First-principles data

compound	case	functional	remark	total binding energy of the two coadsorbed reactants relative to the free molecules and surface (negative if bound) [eV]	energy of the separated products relative to the separated reactants [eV]	energy of the adsorbed products relative to the separated reactants [eV]	ΔE_des for removal of both gas-phase products [eV]
single-silanol-terminated (101) surface of α-cristobalite SiO2 with a hydroxyl density of 4.9 nm⁻²	etch step (*O)3SiH + HF(g) + H2O(g) → (*O)3SiF + H2(g) + H2O(g) (HF replacing H, with H2O as the proton's relay), 1.63 nm² cell	r2SCAN+rVV10	not checked against measurements	-1.37	-1.50	-2.27	0.77